formula & case & theory & remark & result \\
\hline
wurtzite CoO(0001) with 5.7 bridging OH per nm² (a model of cobalt's native oxide) & reaction OH* + BuSH → SBu* + H2O (BuSH = butanethiol), 1.40 nm² cell & r2SCAN+rVV10 & not checked against measurements & reaction energy (from the separated reactants to the adsorbed products) -1.32 eV; reaction energy (from the separated reactants to the separated products) -0.52 eV; desorption energy of the gaseous product 0.80 eV \\
bare Ru(0001) & reaction Ta(NMe2)5 → Ta(NMe2)4* + NMe2* (Ta(NMe2)5 = pentakis(dimethylamido)tantalum), 1.01 nm² cell & r2SCAN+rVV10 & not checked against measurements & reaction energy (from the separated reactants to the adsorbed products) -3.36 eV \\
hydroxylated m-ZrO2(-111) surface (4.5 bridging OH/nm²) & reaction [C2H5O]* + HfCl4 → Cl* + [C2H5O]HfCl3 at a full inhibitor layer of ethanol (bound by EtOH + OH* → C2H5O* + H2O; 4.5 per nm²), less one molecule per cell,, 1.33 nm² surface unit cell & rev-vdW-DF2//r2SCAN+rVV10 & not checked against measurements & reaction energy (from the separated reactants to the separated products) -0.17 eV \\
hydrogen-covered silicon (111) surface & reaction H* + H* → H2(g) (recombinative desorption) at two neighbouring top atoms (Si-H and Si-H), surface cell area 1.15 nm² & RPBE//r2SCAN+rVV10 & not checked against measurements & reaction energy (to the separated products) 2.11 eV; reaction energy (to the adsorbed products, before desorption) 2.16 eV; desorption energy of the gaseous product -0.04 eV \\
reaction Mo((CH3)3CN)2(N(CH3)2)2* → Mo((CH3)3CN)2(CH3NCH2)(N(CH3)2)* + H* on Si-terminated tetragonal MoSi2(112) & - & r2SCAN+rVV10//rev-vdW-DF2 & this method puts whole depositions too far uphill & reaction energy (each species adsorbed separately) -0.03 eV \\
reaction RuO(OH)* → RuO* + OH* on Ru/Si-terminated CsCl-type RuSi(110) & - & optB88-vdW//rev-vdW-DF2 & this method puts whole depositions too far uphill & reaction energy (each species adsorbed separately) 0.17 eV \\
surface reaction CH3NCH(a) → CH3N(a) + CH(a) on ZrSi2(021) terminated by Si (cell with c < a < b) & - & r2SCAN+rVV10//rev-vdW-DF2 & not checked against measurements & reaction energy (each species adsorbed separately) -1.12 eV \\
the reaction CuI* + Si* → Cu* + SiI* on Cu(111) & - & rev-vdW-DF2 & this method puts whole depositions too far uphill & reaction energy (each species adsorbed separately) 0.32 eV \\
the reaction Si(CH3)2(OC(CH3)(CHC(CH3)(O)))* → acac* + Si(CH3)2* on Ni(111) & acac: acetylacetonate & optB88-vdW//rev-vdW-DF2 & not checked against measurements & reaction energy (each species adsorbed separately) 0.34 eV \\
the reaction Al(CH3)2* + MoOCl3* → Al(CH3)2Cl* + MoOCl2* on Mo(110) & - & rev-vdW-DF2 & this method puts whole depositions too far uphill & reaction energy (each species adsorbed separately) 0.07 eV \\
the reaction Mo(N(CH3)2)(NH2)* → Mo(N(CH3)2)(NH)* + H* on Mo/N-terminated β-Mo2N(001) & - & optB88-vdW//rev-vdW-DF2 & this method puts whole depositions too far uphill & reaction energy (each species adsorbed separately) 0.03 eV \\
amorphous SiO2 surface with an OH density of 4.1 nm⁻² & reaction BuCCH → C6H9* + H* (by C-H scission, opening one of the surface's Si-O bonds; BuCCH = 1-hexyne), 1.45 nm² surface unit cell & r2SCAN+rVV10 & not checked against measurements; one patch of a glass that a learned potential made; the slab has a lower form & reaction energy (from the separated reactants to the adsorbed products, with the surface annealed) -0.35 eV \\
a-HfAl2O5 & reaction Hf-O + H2O → Hf-OH + H-O of one molecule with one Hf-O bond, site: one bond selected for low TS energy, length: 2.07 Å, attacked Hf neighbours: 7 O, leaving O neighbours: 2 Al + 1 Hf, angles to the bond at O: 103°, 104° & r2SCAN on r2SCAN+rVV10 geometries & the same calculation in r2SCAN+rVV10 missed its lab check on reaction energies; a learned potential made the glass; other bonds change too; the search is unsure in glasses with a metal; the attacked bond doesn't fully break; includes a lasting rearrangement of the glass & reaction energy (from the free gas and the empty glass, negative if favourable) -0.55 eV \\
hydrogenated amorphous silicon nitride (SiN:H) with 20% H (modelled as Si44N62H26) & reaction Si-N + HF → Si-F + H-N of one molecule with one Si-N bond, at one 1.76 Å bond picked as typical, with the attacked Si bonded to 4 N, and the leaving N to 3 Si at angles of 120° and 122° to the bond & rev-vdW-DF2 on r2SCAN+rVV10 geometries & the same calculation in r2SCAN+rVV10 missed its lab check on reaction energies; the glass is a bond-switching model; other bonds change too; the attacked bond doesn't fully break & reaction energy (from the free gas and the empty glass, negative if favourable) 0.56 eV \\
the reaction AlH2(N(CH3)2)* → AlH2* + N(CH3)2* on Al/Ni-terminated NiAl(110) & - & rev-vdW-DF2 & this method puts whole depositions too far uphill & reaction energy (each species adsorbed separately) 0.86 eV \\
a-Si3N4 with 4.3 NH2/nm² and 4.3 NH/nm² & reaction OctSH → C8H17S* + H* (by S-H scission, opening one of the surface's Si-N bonds; OctSH = 1-octanethiol), 2.33 nm² surface unit cell & HSE06-D3(BJ)//r2SCAN+rVV10 & not checked against measurements; its edge-sharing tetrahedra may be unusually reactive; one patch of a glass that a learned potential made; the slab has a lower form & reaction energy (from the separated reactants to the adsorbed products) -0.81 eV \\